Task: estimate the HSE06@PBE result for the (110) surface of zinc-blende InP (space group F-43m) (4.2 Å film).
Answer: electron affinity 3.39 eV
As measured, it has an electron affinity of 4.38 eV (single crystal, (110) face, photoelectric threshold minus gap).

Q: What does r²SCAN give for orthorhombic AlBN2 (space group Pmc2_1, orthorhombic)?
A: The volume per atom is 8.0 A^3/atom.

Task: estimate the GGA-PBEsol result for a neutral Mn-site vacancy (site 1 of 2) in alpha-Mn2O3 (space group Ia-3, cubic) (calculated in a cell of 40 atoms).
Answer: mean outward NN displacement Δr around the defect 0.314 Å and largest displacement of a host atom 0.372 Å

Task: estimate the rSCAN result for a (11-20) slab of trigonal SrMg2N2 (space group P-3m1, trigonal) (5.5 Å slab).
Answer: ionisation energy 3.44 eV

Q: What does PET-OMat-S (machine-learned potential) give for a neutral In-on-Y antisite defect (site 1 of 2) in triclinic Y2InGaAl2N6 (space group P1, triclinic) (relative to the pure elements, supercell of 36 atoms)?
A: The ΔEf is 3.07 eV.

Task: estimate the GGA-PBE result for a (010) slab of orthorhombic AuCuSn2 (space group Imm2, orthorhombic) (10.5 Å slab).
Answer: work function φ 4.48 eV

Q: What does GGA-PBE give for HgZnS2 (space group P3m1) (remark: doubtful: it includes the strain energy of another functional's geometry)?
A: The ΔHf is -0.42 eV atom⁻¹.

Task: estimate the GGA-PBE result for a (10-11) slab of trigonal Li2HfN2 (space group P-3m1, trigonal) (10.0 Å slab).
Answer: electron affinity 2.25 eV